DFT results

With MACE-MPA-0 (machine-learned potential), we obtain for cubic Ni3Pd (Pm-3m) (at the lattice parameters of Ni3Fe) a lowest optical-branch frequency at the BZ center (negative for an imaginary mode) of 182.7 cm⁻¹.
Calculations on Zr3NiO (Cmcm) with DFT (LDA) yield a D(E) averaged from about 0.2 eV below to about 0.2 eV above E_F of 0.696 states/eV per atom.
With MS2, we obtain for rhombohedral BaAuGe2 (R-3m) a formation enthalpy of -0.52 eV atom⁻¹.
With MACE-MPA-0 (machine-learned potential), we obtain for tetragonal Ag2Cu2Sn (I4mm) a lowest optical-branch frequency at the BZ center (negative for an imaginary mode) of 62.42 cm⁻¹.
Calculations on rhombohedral Ti7VC4 (R3m) with DFT (PBEsol) yield a D(E) averaged from about 0.4 eV below to about 0.4 eV above E_F of 0.620 states/eV per atom, a modulus of rigidity (Hill average) of 70.79 GPa, a Young's modulus (Voigt–Reuss–Hill average) of 183.0 GPa, an elastic stiffness constant C11 of 284.6 GPa, an elastic stiffness constant C12 of 98.63 GPa and an elastic stiffness constant C13 of 66.27 GPa.
With HSE06+D3(BJ), we obtain for tetragonal Tl4BiSb3 (I4/mmm) (remark: without LO-TO splitting) a top zone-centre optical mode of 100 cm⁻¹.
Calculations on tetragonal NaKSeO4 (I-4) with DFT (r2SCAN) yield an electron effective mass m* of 0.63 m_0.
With DFT (r2SCAN), we obtain for orthorhombic K3H2F (Immm) (pressurized to 3 GPa) a computed band-gap energy of 4.38 eV.